Calculated properties

crystal; symmetry; case; theory; result
HfTi5C3; C2/m; Zr substituting for Hf, 1 in 4; PET-MAD-S 1.6 (machine-learned potential); energy of substitution 0.18 eV
cubic HfCrRuAl (110) surface; F-43m, no. 216; 6.6 Å thick film; PBEsol+DMFT; "largest paramagnetic-state d-shell local moment at long times 3.846 μB; largest unscreened (instantaneous) d-shell local moment 4.016 μB"
ScZr2InN; P4/mmm; neutral Zr vacancy, 30-atom cell; DFT-HSE06; DOS near EF (about ±0.4 eV) 0.428 states/eV per atom
monoclinic Be2CdSe3; Cc, no. 9; -; DFT-r2SCAN; ΔEf -0.83 eV per atom
tetragonal TaNb9 (110) surface; P4/mmm, no. 123; 6.9 Å thick film; MACE-MPA-0 (machine-learned potential); specific surface energy 2.05 J/m²
tetragonal Hf3V3Nb2Co4; I4/mmm, no. 139; -; PBEsol+DMFT; "largest paramagnetic-state d-shell local moment at long times 0.937 μB; largest unscreened (instantaneous) d-shell local moment 2.073 μB; mass enhancement factor 1.582"
trigonal TiTaN; P3m1, no. 156; point defect P_N, sublattice concentration 1/9; MACE-MPA-0 (machine-learned potential); energy of substitution 2.73 eV
V6Au; -; (10-10) film, about 10 Å thick ({541} on the underlying cubic axes); DFT-HSE06; WF 4.28 eV